| Crystal | Symmetry | Case | Method | Remark | Result |
|---|---|---|---|---|---|
| AsH$_3$ adsorbed on amorphous HfO$_2$ with 6.7 F per nm² | - | coverage 0.84 per nm², intact | r2SCAN+rVV10 | one small patch, and a learned potential made the glass; the surface is metastable, as it has a lower form; a bond of the surface opens | sum of the net atomic Bader charges over the adsorbate 0.13 e; vacuum energy level shift on adsorption -0.50 eV |
| 2H-AlN | - | Si–vacancy defect pair ($\mathrm{Si_{Al}}$–$\mathrm{Vac_{N}}$), charge -1, spin 1/2, about Cs symmetry, nucleus: Al with 3 N at 2.00 to 2.01 Å, with the most spin | r2SCAN on HSE06 geometries | - | aluminum-27 nuclear quadrupole coupling eQV_zz/h 5.54 MHz; local spin population from Voronoi analysis 0.230 electrons |
| ordered Hf$_{0.5}$Zr$_{0.5}$O$_2$ | Pc, No. 7 | Ta–vacancy defect pair ($\mathrm{Ta_{Hf}}$–$\mathrm{Vac_{O}}$), polar orthorhombic phase, Hf and Zr in alternate (001) planes, charge +1, on the O site with 2 Hf at 2.13 to 2.25 Å and 2 Zr at 2.13 to 2.26 Å, atom: Ta with 6 O at 1.93 to 2.19 Å, part of the defect | r2SCAN ΔSCF | such values missed their lab check, which had only other elements; the frozen core may make Ta's shifts 10 to 20% too large | Ta 4f core-level binding energy shift relative to substitutional Ta on the Hf site in charge state +1 -1.31 eV; Ta 4f BE shift due to initial-state effects, relative to the Ta-on-Hf defect at q = +1 -0.82 eV; final-state contribution to the Ta 4f core-level shift relative to Ta on the Hf site in charge state +1 -0.49 eV |
| palladium (111) surface, bare before adsorption, with 15.3 × 10¹⁴ O atoms/cm² adsorbed | - | reaction H2O(g) → O(surface) + H2(g), 0.79 nm² cell | rev-vdW-DF2//r2SCAN+rVV10 | r2SCAN+rVV10 missed its lab check; a rebuilt layer, which a real surface needn't reach; its electronic state is in doubt; r2SCAN+rVV10's magnetism here may be an artefact | average ΔE of reaction over the coverage range from zero to the present coverage 1.59 eV |
| an O dangling bond (backed by one Ge) with added H near the interface of GeO2 on Ge(110) | - | 1.6 Å into the amorphous GeO2 from interface 1 | DFT (r2SCAN) | one site in one model; the defect moves or rebonds away from this site; its rebonding leaves an atom further out short of a bond; a lower structure may be missing; not checked against measurements | H dissociation energy to an interstitial site 5.6 Å into a-GeO$_2$, E$_F$ at the Ge VBM (positive if bound) 1.58 eV; E$_B$ for H relative to H_i 5.6 Å into a-GeO$_2$ (E$_F$ at Ge midgap, E$_B$ > 0 bound) 1.71 eV; H binding energy (positive if bound) relative to interstitial H 5.6 Å into amorphous GeO$_2$, Fermi level at the CBM of Ge 1.85 eV |
| the reaction SiH2I* → SiHI* + H* on Si-terminated HfSi(210) (axes b < c < a) | - | - | harmonic transition-state theory on RPBE//rev-vdW-DF2 | the barrier may be far too high, as the path may not begin at the reactant's lowest pose | log10 k$_{fwd}$ (s⁻¹) at 200 °C 8.8; log10 k$_{fwd}$ (s⁻¹) at 300 °C 9.5; log10 k$_{fwd}$ (s⁻¹) at 400 °C 10.1; log10 of the reverse rate coefficient in s⁻¹ per surface site at 300 °C, for unit coverages of the reacting species 11.0 |
| hydroxylated w-ZnO(0001) with a bridging OH coverage of 5.6 nm⁻² | - | O atom (in C2H6InO; bonded to H and In, and to Zn of the surface) of the adsorbed product of the step O-InEt2* + H2O → O-InEt(OH)* + C2H6 (earlier: InEt3 binds at O-H and loses Et as C2H6), coverage 0.92 per nm² | r2SCAN ΔSCF on r2SCAN+rVV10 geometries | not checked against measurements; the slab has an unscreened polarization field; the product may have lower forms | O 1s core-level shift with respect to O bound to 2 H atoms in gaseous H$_2$O -5.25 eV; initial-state O 1s chemical shift referenced to O bonded to 2 H atoms in the free H$_2$O molecule -1.70 eV; O 1s BE shift due to final-state effects, referenced to O with 2 bonded H neighbors in H$_2$O vapor -3.55 eV |
| third transition state in the aqueous cleavage of the Si-Si bond of Si(OH)3-SiH(SiH3)2 (a cluster model of silicon) by water | - | 3 further explicit waters, in pure water, associative path; at this point: H transfer | ωB97M-V/SMD//B3LYP-D4 | - | IAO atomic charge at the Si centre 1.96 e; IAO atomic charge on the departing Si atom -0.32 e |
| the aqueous cleavage of the Si-N bond of Si(NH2)3-N(SiH3)2 (a cluster model of silicon nitride) by NH2O⁻ | - | 3 further explicit waters, etchant at 1 mol/L, associative path | PBE0-D3(BJ)/SMD//B3LYP-D4 | this method missed its lab check; no saddle was found, so a constrained structure stands in for it | ΔG‡(TS1) vs. separated reactants (Si–O formation, 25 °C) 47.2 kJ mol⁻¹ |
| gaseous La(OAc)3 | - | name: tris(acetato)lanthanum | ωB97M-V//ωB97X-D3(BJ) | - | O 2p character of the orbital vacated on vertical ionization 94 %; rms radius of the hole orbital for vertical ionization 2.7 Å |
| NO on the Hf/N-terminated (100) surface of HfN | - | - | detailed balance with unit sticking on RPBE//rev-vdW-DF2 | the same calculation in rev-vdW-DF2 missed its lab check on binding energies | log10 of the desorption rate constant in s⁻¹ at 200 °C -8.0; log10 of the desorption rate constant in s⁻¹ at 300 °C -3.7; log10 of the desorption rate constant in s⁻¹ at 400 °C -0.6 |
| Ge-doped BAs (F-43m, 6.25% of As sites substituted, 2.3×10²¹ cm⁻³) | - | periodic array of neutral dopants, at the undoped r2SCAN lattice, no spin-orbit coupling | LAK on r2SCAN geometries | not checked against measurements | M$_{rms}$·V$_{cell}$ for dopant scattering of holes (q = 0.93 Å⁻¹, states 0.52 eV from E$_v$) 78 eV Å³ |
| antipolar orthorhombic (Pbca) ZrO2 with uncompensated vacancies on 3.12% of the O sites | - | clamped to the polar phase's (111) plane at +2% biaxial strain, in its own lowest orientation, Zr32O62 cell | r2SCAN+rVV10 | - | effective coordination number of Zr 6.5; mean interatomic distance from Zr to its bonded neighbors 2.161 Å; effective coordination number of O 3.4; mean interatomic distance from O to its bonded neighbors 2.160 Å |
| hydroxylated rutile SnO2(110), with 4.7 terminal OH and 4.7 bridging OH per nm² | - | reaction O-SnCl3* + H2O → O-SnCl2(OH)* + HCl (co-reactant's ligand exchange; following O-H* + SnCl4 → O-SnCl3* + HCl; the grafted Sn is bonded to one O and one OH of the surface), 1.29 nm² cell | r2SCAN+rVV10 | sensitive to the slab's thickness | Bader charge of the reacting Sn atom at the transition state 2.37 e; Bader charge of the reacting Cl atom at the transition state -0.57 e; Bader charge of the reacting O atom at the transition state -1.17 e; Bader charge of the reacting H atom at the transition state 0.48 e |
| gaseous Er(iPr-guan)3 | - | from the crystal with space group P-1, 2 formula units per primitive cell | rev-vdW-DF2 | - | harmonic frequency of the softest vibrational mode 32 1/cm |
| RuCp2 adsorbed on a free monolayer of MoSe2 | - | coverage 0.66 per nm², intact | RPBE-D3//r2SCAN+rVV10 | not checked against measurements | adsorption energy E$_{ads}$ (negative = exothermic) -0.57 eV |
| amorphous indium-zinc oxide (1:1 In:Zn) | - | Zn atom (bonded to 4 O; 3.07 Å from the defect) at an O vacancy holding one H (charge +1; as H on metal; the missing O was bonded to 1 In and 3 Zn; nearest metals Zn at 2.0 Å, In at 2.2 Å, Zn at 2.3 Å, In at 3.0 Å and Zn at 3.1 Å) | HSE06 on r2SCAN geometries | such values missed their lab check; a learned potential made the glass; includes a lasting rearrangement of the glass | electric quadrupole interaction constant C_Q(⁶⁷Zn) -21.2 MHz |
| thermal ALD of Ir on Ir(100) using CpIr(C2H4)2 and O$_3$ | - | doses: 10 Pa for 2 s then 100 Pa for 10 s, with 5 s purges | a mean-field microkinetic model on r2SCAN+rVV10//rev-vdW-DF2 (worse than guessing on published processes) | this model missed its lab check; the model has no sink for the precursor's carbon, so any that stays limits growth | T$_{min}$ of the ALD window (scan range 50–400 °C) 100 °C |
| SiO$_2$ film on the Si(110) substrate | - | Si atom (bonded to 1 H at 1.48 Å, 1 O at 1.77 Å and 2 Si at 2.29 to 2.30 Å; bonded to the added H; 1.0 Å into the Si from the interface) at interstitial H (charge +1; 0.1 Å into the amorphous SiO2 from the interface) in a stack | PBEsol ΔSCF on HSE06 geometries | atoms' shifts narrowly missed their lab check; one small model of the interface; the frozen core made Si's shifts 12% too large in test molecules | Si 2p CLS vs. the average BE inside defect-free Si 1.39 eV; initial-state part of ΔE$_B$(Si 2p) w.r.t. the mean E$_B$ of interior sites in the Si with the defect absent 0.93 eV; final-state component of the Si 2p CLS (vs. defect-free Si interior average) 0.46 eV |
| Cl-passivated Ge(001)-(2×1) | - | reaction SiH2(g) + Cl* → SiH2Cl* (insertion in a surface bond) at a surface Sn atom next to Ge, 2.56 nm² cell | r2SCAN+rVV10 | - | TS distance between the Si and Sn atoms that become bonded 2.59 Å; TS distance between the Si and Cl atoms that become bonded 2.98 Å; TS bond length of the Sn–Cl bond that is cleaved 3.00 Å; lower bound on the TS imaginary frequency 27 1/cm |
| GaP (110) surface, no adsorbates | - | etch step *PH + HBr(g) → Br (on 1 Ga) + *PH-H (HBr splitting its H-Br bond; once the site has reacted with 1 HBr), 1.25 nm² cell | HSE06-D3(BJ)//r2SCAN+rVV10 | not checked against measurements | ΔE from the separated reactants to the product -0.75 eV |
| H$_2$O* → OH* + H* on Mo(321) precovered with 2.7 CH$_2$CHCH$_2$/nm² | - | 1.11 nm² cell | rev-vdW-DF2 | not checked against measurements; the layer rearranges into a higher form than its reference, and a lower one may exist | reaction energy at infinite separation of the adsorbed species -1.78 eV |
| Ni(dmap)2 adsorbed on Ni/Si-terminated NiSi(111) precovered with 5.2 Cl per nm² | - | 1.54 nm² cell, dmap: 1-dimethylamino-2-propoxide | rev-vdW-DF2 | this method missed its lab check on clean surfaces; the layer rearranges into a higher form than its reference, and a lower one may exist; an adsorbed state may be short-lived; the search may have missed a lower arrangement of the layer | shift in adsorption energy vs. the clean surface (positive if weaker) 2.00 eV |
| amorphous In-Ga oxide (In:Ga = 1:2) | - | In atom (bonded to 5 O at 2.09 to 2.20 Å), defect-free, quenched sample 7 | HSE06 on r2SCAN geometries | such values missed their lab check, which had only other elements; a learned potential made the glass | C_Q(¹¹⁵In) -59 MHz |